First-principles data

- α-cristobalite SiO2(101) with 4.9 single silanols per nm², C atom (in C16H42N4Zr; bonded to 3 H and C; one of 8 alike) of reacted Zr(NEt2)4 (turned into C16H42N4Zr (with H2 from the slab, on O)), coverage 0.61 per nm²: r2SCAN on r2SCAN+rVV10 geometries (remark: other products may be lower) Bader charge of C (ground state) 0.00 e, Bader charge of C (with the core hole, counting its charge) -1.12 e, adsorbate's gain of Bader electrons with the core hole (which overstates the charge transfer) 0.07, range of the initial-state C 1s shifts over the like atoms (highest less lowest) 0.50 eV